Simulation summary

1. Pb₃Si₅C₄Ge₄ in Pm: GGA-PBEsol enthalpy of formation 0.5 eV/atom
2. Sr₃Zr₂S₄Te₃ in I4mm: GGA-PBE enthalpy of formation -1.4 eV/atom
3. Ti₂CoCu in Pm: GGA-PBEsol enthalpy of formation -0.2 eV/atom
4. WPdSi in Cm: r²SCAN enthalpy of formation -0.1 eV/atom
5. HfZrVN3 in P-3m1: revPBE (remark: doubtful: it includes the strain energy of another functional's geometry) enthalpy of formation -1.3 eV/atom
6. PbHgSeTe in R3m: PET-OMat-S (machine-learned potential) enthalpy of formation -0.2 eV/atom
7. Nb2Mo2Se5Te3 in P3m1: PBE+D3(BJ) enthalpy of formation -0.6 eV/atom
8. Nb₂W₂Mo₃ in R3m: BLYP (remark: doubtful: it includes the strain energy of another functional's geometry) enthalpy of formation 0.3 eV/atom
9. Al₄PAs₂Sb in Pmm2: GGA-PBE (remark: doubtful: it includes the strain energy of another functional's geometry) enthalpy of formation -0.4 eV/atom
10. BaSrZrNbO6 in P4mm: GGA-PBE enthalpy of formation -3.1 eV/atom
11. Pr₂Ni₂Cd in P4/mbm: GGA-PBE enthalpy of formation -0.3 eV/atom
12. RuPtRh₂Al₈ in C2/m: GGA-PBE enthalpy of formation -0.6 eV/atom
13. GaB₂Sb₂P in Amm2: SevenNet-0 (machine-learned potential) (remark: doubtful: it includes the strain energy of another functional's geometry) enthalpy of formation 0.6 eV/atom
14. MgSn5O6 in P4mm: PBEsol+D3(BJ) (remark: doubtful: it includes the strain energy of another functional's geometry) enthalpy of formation -1.5 eV/atom
15. YScGaN₃ in P3m1: GGA-PBE (remark: doubtful: it includes the strain energy of another functional's geometry) enthalpy of formation -1.1 eV/atom
16. LaFe₃O₆ in P3m1: GGA-PBEsol (remark: not the ground state) enthalpy of formation -1.4 eV/atom
17. NaCuRe₂O₈ in I4̄: SevenNet-l3i5 (machine-learned potential) enthalpy of formation -1.5 eV/atom
18. HfZrTi₂O₈ in C222: r²SCAN (remark: doubtful: it includes the strain energy of another functional's geometry) enthalpy of formation -3.5 eV/atom
19. Bi2SbTe3 in P3m1: RPBE+D3 (remark: doubtful: it includes the strain energy of another functional's geometry) enthalpy of formation -0.2 eV/atom
20. PbZnSe2 in P3m1: PET-MAD-S 1.6+D3(BJ) (machine-learned potential) enthalpy of formation -0.6 eV/atom
21. Ta₅CrC₆ in Cmmm: RPBE (remark: doubtful: it includes the strain energy of another functional's geometry) enthalpy of formation -0.5 eV/atom
22. Rb₂PbGeO₄ in C2: GGA-PBEsol enthalpy of formation -1.5 eV/atom
23. CdHgSeTe in I-4m2: TPSS (remark: doubtful: it includes the strain energy of another functional's geometry) enthalpy of formation -0.3 eV/atom
24. Au₅Pd₃Sn₈ in P3̄m1: PET-OMat-S (machine-learned potential) enthalpy of formation -0.3 eV/atom